DFT results

Compound & Functional & Result \\
\hline
substitutional Cu at the Si site 4.4 Å below the Co/Si-terminated CoSi(100) surface & rev-vdW-DF2 & height of Cu above the clean surface's top atoms -4.39 Å; displacement of Cu from the lattice site 0.03 Å; distance from Cu to the nearest Co 2.43 Å; distance from Cu to the nearest Si 2.63 Å; Bader charge of Cu -0.01 e; largest displacement of a host atom 0.14 Å \\
single Cu-for-Rh substitution in the uppermost atomic plane of Rh(111) & rev-vdW-DF2 & height of Cu above the clean surface's top atoms 0.05 Å; displacement of Cu from the lattice site 0.05 Å; distance from Cu to the nearest Rh 2.69 Å; Bader charge of Cu 0.15 e; largest displacement of a host atom 0.02 Å \\
Cu_Si in NiSi2(111) (Si termination, depth 1.4 Å) & rev-vdW-DF2 & height of Cu above the clean surface's top atoms -1.54 Å; displacement of Cu from the lattice site 0.10 Å; distance from Cu to the nearest Ni 2.44 Å; distance from Cu to the nearest Si 2.56 Å; Bader charge of Cu 0.01 e; largest displacement of a host atom 0.17 Å \\
substitutional Cu at the Rh site 0.2 Å below the Al/Rh-terminated RhAl(110) surface & rev-vdW-DF2 & height of Cu above the clean surface's top atoms -0.13 Å; displacement of Cu from the lattice site 0.06 Å; distance from Cu to the nearest Al 2.56 Å; distance from Cu to the nearest Rh 2.92 Å; Bader charge of Cu -0.67 e; largest displacement of a host atom 0.07 Å \\
Cu in place of one Al atom 2.1 Å below the Al/Ni-terminated NiAl(110) surface & rev-vdW-DF2 & height of Cu above the clean surface's top atoms -2.19 Å; displacement of Cu from the lattice site 0.06 Å; distance from Cu to the nearest Ni 2.45 Å; distance from Cu to the nearest Al 2.79 Å; Bader charge of Cu -0.11 e; largest displacement of a host atom 0.07 Å \\